Calculated properties

La3NiO (space group Pm-3m) was studied in PBEsol, where its ΔHf equals -1.0 eV per atom. Ti2Co4IrPt (space group P4/mmm) was studied in r2SCAN-L (remark: doubtful: it includes the strain energy of another functional's geometry), where its ΔHf equals -0.4 eV per atom. TaTi2C2 (space group P63/mmc) was studied in LDA (remark: doubtful: it includes the strain energy of another functional's geometry), where its ΔHf equals -0.7 eV per atom. Within optB88-vdW, CoIr2NiSi2 (space group P3m1) (remark: doubtful: it includes the strain energy of another functional's geometry) is found to have a ΔHf of -0.3 eV per atom. Within PBEsol, Cl2HfSe (space group R3m) is found to have a ΔHf of -1.1 eV per atom. Within PBEsol, Y2PN2 (space group I4/mmm) is found to have a ΔHf of -0.7 eV per atom. Within BEEF-vdW, BaGa2Ir (space group R-3m) (remark: doubtful: it includes the strain energy of another functional's geometry) is found to have a ΔHf of -0.5 eV per atom. Within HSE06, Ba4Bi3LiO12 (space group Im-3m) is found to have a ΔHf of -1.8 eV per atom. CdMg2Te4Zn (space group Cm) was studied in PBEsol, where its ΔHf equals -0.6 eV per atom. AuFe2Zr3 (space group P4/mmm) was studied in HSE06, where its ΔHf equals 0.0 eV per atom. AsCaP (space group Pna2_1) was studied in r2SCAN, where its ΔHf equals -0.7 eV per atom. Within PBEsol, AgAl2S4 (space group P-42m) is found to have a ΔHf of -0.7 eV per atom. Within r2SCAN, Sc3Au2Zn4 (space group C2/m) is found to have a ΔHf of -0.6 eV per atom. Ge2HgMgP4 (space group I-4) was studied in HSE06, where its ΔHf equals -0.2 eV per atom. Pb7Se4SnTe4 (space group Pm) was studied in r2SCAN+rVV10, where its ΔHf equals -0.5 eV per atom. As3Fe2Ti2Zr2 (space group P1) was studied in PBEsol, where its ΔHf equals -0.8 eV per atom. As2Co5Y2 (space group P4/mmm) was studied in r2SCAN (remark: doubtful), where its ΔHf equals -0.3 eV per atom. C2Cr3HfN2 (space group R-3m) was studied in LDA (remark: not the ground state; doubtful: it includes the strain energy of another functional's geometry), where its ΔHf equals -0.5 eV per atom. MgSe3TeZn3 (space group Amm2) was studied in HSE06, where its ΔHf equals -0.9 eV per atom. Br6InTi (space group R-3) was studied in PBEsol, where its ΔHf equals -1.1 eV per atom. Pt3Se6Te2V (space group P3m1) was studied in LDA (remark: doubtful: it includes the strain energy of another functional's geometry), where its ΔHf equals -0.4 eV per atom. CuGe2Rb (space group P4_2/mmc) was studied in BEEF-vdW, where its ΔHf equals 0.4 eV per atom. Within r2SCAN+D3(BJ), S4SnW (space group Pmmn) is found to have a ΔHf of -0.4 eV per atom. Within LDA, ClLi6PS5 (space group F-43m) is found to have a ΔHf of -1.2 eV per atom. Within r2SCAN-L, HfSe6SnTa (space group Cm) (remark: doubtful: it includes the strain energy of another functional's geometry) is found to have a ΔHf of -0.9 eV per atom. calcium thiogallate (CaGa2S4) (space group I422) was studied in PBEsol, where its ΔHf equals -1.1 eV per atom. BiLi3Se4 (space group I-42m) was studied in PBEsol, where its ΔHf equals -0.6 eV per atom. Within PET-OMAD-S (machine-learned potential), Br6CaPbRb2 (space group Fm-3m) is found to have a ΔHf of -1.7 eV per atom. As4GaIn4P (space group R3m) was studied in PET-OMAD-S (machine-learned potential), where its ΔHf equals -0.2 eV per atom. lead metastannate (PbSnO3) (space group P4/mbm) was studied in AM05, where its ΔHf equals -1.4 eV per atom. Ag4Sc4SeTe7 (space group R3m) was studied in PET-OMAD-S (machine-learned potential), where its ΔHf equals -0.7 eV per atom. As measured, CrN (Fm-3m) has a formation enthalpy of -29 kcal/mol (298 K). Within r2SCAN, CrN (space group I4/mmm) is found to have a ΔHf of -0.8 eV per atom.